DFT results

Within r2SCAN+D4, the (11-20) surface of Cu2Al3 (space group P-3m1) (8.2 Å film) is found to have a work function Φ of 4.54 eV.

Within LDA, V3Te2 (space group I4/mmm) is found to have a DOS within ~0.2 eV of E_F of 0.772 states/eV per atom.